Calculated properties

According to RPA on RPBE's orbitals, for r²SCAN's lowest face, ZrRuTe (space group F-43m) has a γ_RPA of 1.63 J/m^2.

According to RPA on RPBE's orbitals, for r²SCAN's lowest face, cubic TaC has a γ_RPA of 2.06 J/m^2.